When tetragonal NaAmMo<sub>2</sub>O<sub>8</sub> (space group I-4, No. 82) is calculated with r²SCAN, the net moment is 0.50 μB per atom.
When CoNiPt (space group Imm2) is calculated with r²SCAN, the net moment is 1.03 μB per atom.
We ran r²SCAN on cubic Y<sub>2</sub>CoIr (space group Fm-3m, No. 225) and found that its net moment is 0.00 μB per atom.
When tetragonal La<sub>4</sub>CuGa<sub>3</sub> (space group P4/mmm, No. 123) is calculated with r²SCAN, the net moment is 0.00 μB per atom.
We ran r²SCAN+U on trigonal RbSrCeCl<sub>6</sub> (space group P-31c, No. 163) and found that its net moment is 0.11 μB per atom.
When cubic Ac<sub>4</sub>Tc<sub>6</sub>O<sub>19</sub> (space group I23, No. 197) is calculated with r²SCAN, the net moment is 0.00 μB per atom.
When ZrTi2Te4 (space group C2/m) is calculated with r²SCAN+rVV10, the net moment is 0.23 μB per atom.
We ran r²SCAN on tetragonal HfNbRu<sub>2</sub> (space group P4/mmm, No. 123) and found that its net moment is 0.07 μB per atom.